DFT results

CaCu4P2 (space group P21/c) / r2SCAN meta-GGA / shear modulus 42 GPa / modulus of elasticity in tension 111 GPa
Ga₃Sr₄Ge (space group Amm2) / r2SCAN meta-GGA / shear modulus 25 GPa / modulus of elasticity in tension 60 GPa
Fe₇Mn₆ (space group I4/mmm) / r2SCAN meta-GGA / shear modulus 58 GPa / modulus of elasticity in tension 148 GPa
Ir₂Zr₃Y (space group Pmc2₁) / r2SCAN meta-GGA / shear modulus 33 GPa / modulus of elasticity in tension 91 GPa
TiSrN₂ (space group P4/nmm) / r²SCAN+rVV10 / shear modulus 56 GPa / modulus of elasticity in tension 147 GPa
Cu₅Pd₇Y (space group Imm2) / r2SCAN meta-GGA / shear modulus 54 GPa / modulus of elasticity in tension 146 GPa
NiSrSi₃ (space group I4mm) / DFT (PBEsol) / shear modulus 63 GPa / modulus of elasticity in tension 156 GPa
Ac3PbC (space group Pm-3m) / r2SCAN meta-GGA / shear modulus 35 GPa / modulus of elasticity in tension 86 GPa
Cd₂MgSe₃ (space group Imm2) / r2SCAN meta-GGA / shear modulus 16 GPa / modulus of elasticity in tension 43 GPa
HfCu₄Se₄ (space group P4̄3m) / r2SCAN meta-GGA / shear modulus 31 GPa / modulus of elasticity in tension 80 GPa
W₅Ta₁₁ (space group Pm) / r2SCAN meta-GGA / shear modulus 65 GPa / modulus of elasticity in tension 177 GPa
CuIr₂Sr₂ (space group Immm) / r2SCAN meta-GGA / shear modulus 38 GPa / modulus of elasticity in tension 101 GPa
Sn₂Sr₆ON (space group Fm3̄m) / r2SCAN meta-GGA / shear modulus 31 GPa / modulus of elasticity in tension 77 GPa
VAcO₃ (space group Pm3̄m) / r2SCAN meta-GGA / shear modulus 104 GPa / modulus of elasticity in tension 264 GPa
TiPo (space group P6₃/mmc) / r2SCAN meta-GGA / shear modulus 28 GPa / modulus of elasticity in tension 72 GPa
AgZr₅Sb₃ (space group P6₃/mcm) / r2SCAN meta-GGA / shear modulus 65 GPa / modulus of elasticity in tension 166 GPa